DFT results

Cr2Pd2C, (10-11) film, about 7 Å thick (on the ordered crystal's own axes) by r2SCAN meta-GGA → density of states within about 0.2 eV of the Fermi energy 0.771 states/eV per atom, spin polarization ratio near the Fermi energy 50.79 %, largest on-site spin moment 2.842 μB
MoS$_6$Se$_2$W$_3$ (#187), V$_{W}^{×}$ center (next to 6 S), 36-atom cell by HSEsol → calculated largest E$_g$ near the Fermi energy 0.843 eV, calculated HOMO-LUMO energy gap ΔE$_{HL}$ 0.843 eV
CoCr$_2$Ge (#216), (110) surface plane, 6.0 Å film by DFT (PBEsol) (remark: doubtful: the result may have an error that comes from the set-up or the analysis) → magnetic moment 0.10 μB/atom
HfSbTi (#129), Bi$_{Sb}$ center, 1 in 8 by TM → density of states within about 0.4 eV of the Fermi energy 0.647 states/eV per atom
AgCu$_2$La$_8$ (#12), (010) surface plane, 7.7 Å film by N12 → density of states within about 0.2 eV of the Fermi energy 1.671 states/eV per atom
InPd$_3$Sn$_2$ (#63), (100) surface plane, 12.2 Å film by DFT (PBEsol) → density of states within about 0.2 eV of the Fermi energy 0.478 states/eV per atom
Pb$_5$SSe$_5$ (#12) by DFT (PBEsol) → density of states within about 0.4 eV of the Fermi energy 0.539 states/eV per atom
Cu$_2$LiSi (#225), Cd$_{Cu}$ center, 1 in 16 by MACE-MPA-0 (machine-learned potential) → ΔE$_{sub}$ 1.00 eV
Hg2Zn6S5Se3 (P3m1) by r2SCAN meta-GGA → cell length a 3.942 Å, length of lattice vector c 26.40 Å
InGa7P5As3 (Cm) by DFT (PBEsol) → bulk modulus K 76 GPa
AlAu$_4$ (#65), (010) surface plane, 14.6 Å film by MS-B86bl → density of states within about 0.2 eV of the Fermi energy 0.352 states/eV per atom
Ti4ZnGe7 (I-4m2), Si substituting for Ge (site 3 of 5), 14.3% Si by SCAN → density of states within about 0.4 eV of the Fermi energy 0.368 states/eV per atom
ScGaAl, (001) film, about 8 Å thick (on the ordered crystal's own axes), with Ge for the outermost Ga by PBEsol+SOC (remark: doubtful) → density of states within about 0.2 eV of the Fermi energy 0.668 states/eV per atom
AgRb$_2$S$_4$Ta (#70), (010) surface plane, 13.5 Å film by HSEsol → IP 5.46 eV
CrGaSe$_3$ (#36) by PBE0-1/3 → calculated electronic band gap 2.24 eV
UPAs (P4/nmm), (100) surface, 3.8 Å film by HSE06 hybrid DFT (remark: doubtful: a missing or small moment may come from starting with too little spin, or none) → IP 5.97 eV